Ru (P6_3/mmc), Mo-F pair (Mo on Ru's site and F off-centre on a vacant Ru site), 3.43 Å pair in a 96-site cell, parent sites 3.79 Å apart, 2 host atoms common to both first shells, F–Ru coordination number 3 by r2SCAN (remark: this method missed its lab check on indium's pairs in Cu and Ag; may include binding to the vacancy beside F; the interaction reaches far, so further shells and periodic images may matter) => E_bind (> 0 attractive, < 0 repulsive) -0.040 eV
cubic molybdenum (Mo) (Im-3m, no. 229), pair of fluorine atoms substituting for molybdenum in off-center positions, 108-site supercell, 2.52 Å apart, on lattice sites 4.46 Å apart, sharing 3 host neighbours, each F beside 5 Mo by PBEsol on rescaled r2SCAN geometries (remark: the same calculation in r2SCAN missed its lab check on indium's pairs in Cu and Ag; may include binding to the vacancy beside F; the interaction reaches far, so further shells and periodic images may matter) => E_bind (> 0 attractive, < 0 repulsive) 0.388 eV
cubic copper (Cu) (Fm-3m, no. 225), substitutional Ta-Ta pair on Cu sites, 108-site supercell, 2.68 Å apart, on lattice sites 2.53 Å apart, sharing 4 host neighbours by r2SCAN (remark: this method missed its lab check on indium's pairs in Cu and Ag; the interaction reaches far, so further shells and periodic images may matter) => E_bind (> 0 attractive, < 0 repulsive) 0.222 eV